First-principles data

formula	symmetry	functional	result
VRu2Zn	Cmcm	r²SCAN	nearest-neighbour V–Ru distance 2.55 Å; nearest-neighbour Ru–Zn distance 2.58 Å
cubic ZrFeZn4	F-43m, no. 216	r²SCAN	colour parameter L* 79; CIELAB a* 0.00; CIELAB b* (+ yellow, − blue) 2; C* 2
monoclinic Cs2PbCoBr6	C2/m, no. 12	r2SCAN+U+rVV10	ΔHf -1.3 eV per atom
triclinic Sc11Nb3O24	P1, no. 1	r²SCAN	average partial charge on scandium by Bader partitioning 2.12 e; average partial charge on niobium by Bader partitioning 2.88 e; average partial charge on oxygen by Bader partitioning -1.33 e
hexagonal Ti4AuGaN2	P-6m2, no. 187	r²SCAN	colour parameter L* 78; CIELAB a* 0.00; CIELAB b* (+ yellow, − blue) 1; C* 1
tetragonal AgHg2GaTe4	I-42m, no. 121	r2SCAN+rVV10	elastic shear modulus 15.1 GPa; Young's modulus 40.7 GPa; Poisson's ratio 0.35; ρ 6.98 g cm⁻³; B 46.1 GPa; universal anisotropy index A^U 0.99
orthorhombic Pd8Al2Ge	Immm, no. 71	r²SCAN	nearest-neighbour Pd–Al distance 2.55 Å; nearest-neighbour Pd–Ge distance 2.58 Å
MgHf4Co5	P4/mmm	r²SCAN	largest sphere-integrated spin magnetic moment 1.43 μ_B